## YbMn2Ge2(100) (space group I4/mmm, tetragonal), t_film = 7.8 Å
r²SCAN results
remark: doubtful: it includes the strain energy of another functional's geometry
surface formation energy: 1.56 J/m2

## Zn2ZrTi2SnO10 (space group Cm, monoclinic)
optB88-vdW results
remark: doubtful: it includes the strain energy of another functional's geometry
E_mix (ref. Zn2ZrTi3O10 and Zn2ZrSn3O10, both Cm): 19.96 meV per atom

## B2 RhIn, substitutional Bi impurity at the In site (Bi(In)), site fraction 1/16
PET-OMat-S (machine-learned potential) results
energy of substitution: 1.62 eV

## K2TeBr4I2 (space group C2/m, monoclinic), neutral K vacancy (V(K)), 36-atom supercell, elemental reference states
HSE results
remark: doubtful: it includes the strain energy of another functional's geometry
E_form: 4.49 eV

## Ta8Cr (space group I4/mmm, tetragonal), neutral Ta vacancy (V(Ta)) (14-fold site), 27-atom simulation cell
HISS results
mean density of states in a window of roughly ±0.4 eV centred on EF: 0.909 states/eV per atom

## FeNb2S6 (space group Cm, monoclinic)
PET-OMat-S+D3(BJ) (machine-learned potential) results
bulk elastic modulus: 55 GPa

## Y2InN(001) (space group Cmcm, orthorhombic), t_film = 7.2 Å
HSEsol results
mean density of states in a window of roughly ±0.2 eV centred on EF: 0.541 states/eV per atom

## Ca2YZn3 (space group P4/mmm, tetragonal)
r2SCAN+SOC results
mean density of states in a window of roughly ±0.2 eV centred on EF: 0.617 states/eV per atom

## Al5As3Se3 (space group Pm, monoclinic), neutral As vacancy (V(As)) (site 2 of 2), 33-atom supercell, elemental reference states
LDA results
remark: doubtful: it includes the strain energy of another functional's geometry
E_form: 4.15 eV

## SnZnO2 (space group Pm, monoclinic)
r²SCAN results
calculated direct gap Eg,dir: 1.799 eV

## Mg5In4Al(110) (space group P4/mmm, tetragonal), t_film = 9.0 Å
HSE results
remark: doubtful: it includes the strain energy of another functional's geometry
surface formation energy: 0.65 J/m2

## Ag2FeCuAs2O8 (space group P-4)
HSE results
remark: doubtful: it relaxed to a cell whose proportions differ from the given one's by over 8%
E_form: -1.03 eV/atom